Calculated properties

* cubic Al$_2$Ti in No. 225, (111)-oriented surface, thickness t = 17.8 Å: DFT-PBEsol N(E) within ~0.2 eV of E$_F$ 0.844 states/eV per atom
* orthorhombic TiMoSi$_4$ in No. 22, (110)-oriented surface, thickness t = 4.1 Å: DFT-PBE N(E) within ~0.2 eV of E$_F$ 0.499 states/eV per atom
* monoclinic Ti$_3$Te$_4$ in No. 12, (001)-oriented surface, thickness t = 12.4 Å: DFT-PBE N(E) within ~0.2 eV of E$_F$ 0.699 states/eV per atom
* orthorhombic Ta$_2$NbSi$_6$ in No. 21, (001)-oriented surface, thickness t = 19.8 Å: DFT-r2SCAN N(E) within ~0.2 eV of E$_F$ 0.545 states/eV per atom
* orthorhombic NbMoS$_4$ in No. 51, 2D sheet, 1 ML: PBE+D2 N(E) within ~0.2 eV of E$_F$ 0.487 states/eV per atom
* Ag, (001)-oriented slab, ≈12 Å thick, Ag → Cu substitution at the outermost Ag sites: DFT (LDA) N(E) within ~0.2 eV of E$_F$ 0.284 states/eV per atom
* Heusler FeCo2Ge in Fm-3m: DFT-PBE (remark: doubtful) N(E) within ~0.2 eV of E$_F$ 0.806 states/eV per atom, spin polarization near the Fermi level -53.66 %
* Ni2GeSi in Pmm2, (110) surface, 9.0 Å film: DFT-PBE N(E) within ~0.2 eV of E$_F$ 0.288 states/eV per atom
* trigonal CoNi$_2$O$_3$ in No. 164: DFT-PBEsol N(E) within ~0.2 eV of E$_F$ 1.100 states/eV per atom, spin polarization near the Fermi level -38.05 %, largest atomic spin magnetic moment 2.239 μ_B
* C40 VSi$_2$ in No. 181, (0001)-oriented surface, thickness t = 6.4 Å: DFT-r2SCAN N(E) within ~0.2 eV of E$_F$ 0.348 states/eV per atom, spin polarization near the Fermi level -11.81 %, largest atomic spin magnetic moment 1.403 μ_B
* TaN, (11-20) film, about 10 Å thick, with Nb for the outermost Ta: DFT-PBE N(E) within ~0.2 eV of E$_F$ 0.442 states/eV per atom
* orthorhombic PtNiSi$_2$ in No. 31, (100)-oriented surface, thickness t = 3.5 Å: r2SCAN+rVV10 (remark: doubtful) N(E) within ~0.2 eV of E$_F$ 0.517 states/eV per atom
* tetragonal YNi$_2$P$_2$ in No. 139, (100)-oriented surface, thickness t = 5.7 Å: DFT-PBE N(E) within ~0.2 eV of E$_F$ 0.577 states/eV per atom
* fcc Ni, (111)-oriented surface, thickness t = 10.2 Å: DFT (LDA) N(E) within ~0.2 eV of E$_F$ 1.881 states/eV per atom, spin polarization near the Fermi level -80.98 %, largest atomic spin magnetic moment 0.648 μ_B
* rock-salt TiN in No. 225, (001)-oriented surface, thickness t = 17.0 Å: DFT-PBE N(E) within ~0.2 eV of E$_F$ 0.431 states/eV per atom
* beta-Co, (001)-oriented surface, thickness t = 10.4 Å: DFT-PBEsol N(E) within ~0.2 eV of E$_F$ 1.131 states/eV per atom, spin polarization near the Fermi level -74.41 %, largest atomic spin magnetic moment 1.879 μ_B